PBEsol+DMFT run on H-phase Ti₂AlC finished: largest lasting moment of a d shell in the paramagnet = 0.000 μB, largest instantaneous moment of a d shell = 1.553 μB, mass enhancement of the quasiparticles = 1.103
PBEsol+DMFT run on F5 Fe1 Rb2 [P4/mmm, No. 123], under uniaxial strain of -1.5% in the [001] direction finished: largest lasting moment of a d shell in the paramagnet = 4.792 μB, largest instantaneous moment of a d shell = 4.812 μB